HSE06 predicts that a neutral vacancy on the Pt sublattice (V_Pt) (site 3 of 4) in AlPt9Nb2 (space group P4/mmm, tetragonal) (24-atom host supercell, chemical potentials taken from the elemental phases) (remark: doubtful: it includes the strain energy of another functional's geometry) has a formation energy of 2.31 eV.
r2SCAN+SOC predicts that a neutral vacancy on the Ga sublattice (V_Ga) in Ga4Cu3La (space group P4/mmm, tetragonal) (simulation box of 32 atoms) has a density of states within about 0.4 eV of the Fermi level of 0.426 states/eV per atom.
r2SCAN+D3(BJ) gives an atomically thin sheet of Ti3Te2 (space group I4/mmm, tetragonal) (1-layer-thick film) a cleavage energy of 0.61 J/m².
PET-OMat-S (machine-learned potential) gives Cu substituting for Au (5-fold site) in Sr2Au3Sn4Ge (space group C222) (1 in 9) a substitution energy of 0.58 eV.
r2SCAN predicts that substitutional Sc (Sc_Ni) in Ni (sublattice concentration 1/27) has a lattice constant a of 3.508 Å, a mean distance from the doped site to its 12 nearest neighbours of 2.521 Å and a change in volume per atom of 2.509 %.
r2SCAN gives the (110) ZnAgY4 surface (space group P4/mmm, tetragonal) (film 5.0 angstroms in thickness) a surface energy of 0.97 J/m².
r2SCAN+rVV10 predicts that the (100) Sn6Au3Ni2Co surface (space group C2/m, monoclinic) (film 12.7 angstroms in thickness) (remark: doubtful: it includes the strain energy of another functional's geometry) has a surface energy of 1.41 J/m².
r2SCAN gives Br at the Se position (Br_Se) in a sheet of ZnSnSSe (25% Br doping) a net spin moment of the cell of 1 μB and a largest spin moment on one atom of 0.161 μB.
LC-ωPBE gives Ca2AgO6I (space group R3) a theoretical gap between filled and empty levels of 8.363 eV.
PBEsol predicts that Nb substituting for Hf in Hf2MnCo3 (space group P63/mmc) (1 in 12) (remark: not the ground state) has a density of states within about 0.4 eV of the Fermi level of 1.193 states/eV per atom, a spin polarisation near the Fermi level of 1.18 %, a net spin moment of the cell of 2.06 μB and a largest spin moment on one atom of 0.572 μB.
LDA gives a (010) film of IrTe5 (about 8 Å thick) a density of states within about 0.2 eV of the Fermi level of 0.588 states/eV per atom.
PBEsol gives a (100) film of YPd2Au8 (about 7 Å thick (on the ordered crystal's own axes)) a lattice constant a of 4.066 Å, a lattice constant b of 6.480 Å, a mean distance to the nearest neighbour of 2.726 Å and a height between the outermost atoms of 5.926 Å.